Computed values

AuGaTe2 (I-42d) / PBEsol / shear modulus (Hill average) 16.92 GPa / Young's modulus (Hill average) 46.07 GPa / elastic constant C11 70.01 GPa / elastic constant C12 48.85 GPa / elastic constant C13 48.18 GPa / elastic constant C33 67.74 GPa
Ni3AgN (Pm-3m), +1.5% biaxial strain in the (001) plane / r²SCAN+rVV10 / density of states within about 0.2 eV of the Fermi level 0.715 states/eV per atom / spin polarisation near the Fermi level -53.16 % / largest spin moment on one atom 0.409 μB
full-Heusler TaFe2Al, P = 4 GPa / PET-MAD-S 1.6+D3(BJ) (machine-learned potential) / volume 12.2 Å³/atom
CsCdBiBr6 (P312) / r2SCAN / lowest optical phonon at the zone centre (negative if imaginary) 24.80 cm⁻¹ / mean electronic relative permittivity 3.194 / long-wavelength refractive index (mean over directions) 1.787 / birefringence (extraordinary less ordinary index) -0.190
FeCoB (Ima2) / TM / formation energy -0.34 eV/atom
SrYCd4 (I-4m2) / PBEsol / formation energy -0.20 eV/atom
Na4H4TeS3 (P1) / vdW-DF3-opt2 (remark: doubtful: it includes the strain energy of another functional's geometry) / formation energy -0.54 eV/atom
K2CuIrH6 (P-3m1) / mBJ / theoretical smallest direct gap 2.651 eV
Al3As2Sb (I-4m2) / PET-OMAD-S (machine-learned potential) / volume 24.9 Å³/atom
ordered CoPt4Zn0.5Cd0.5 (I4/mmm), P = 5 GPa / MVS / net magnetic moment 0.50 μB/atom
ordered In0.5Ga1.5Ge2O7 (R-3m) / HSE06 / theoretical band gap 2.83 eV
Sr2In2O5 (I-42m) / HSE06 / mean electron effective mass 0.33 m_e
TlMgBiBr6 (P312) / PET-OMat-S (machine-learned potential) (remark: without LO-TO splitting) / highest zone-center phonon frequency 218 cm-1
Ag2TeBr6 (R-3) / r2SCAN (remark: doubtful: it includes the strain energy of another functional's geometry) / formation energy -0.56 eV/atom
Hg7S5Te2 (R3m) / HLE16 / theoretical band gap 0.00 eV
TaTiRu3Co3 (P4mm) / SevenNet-0 (machine-learned potential) (remark: without LO-TO splitting) / highest zone-center phonon frequency 217 cm-1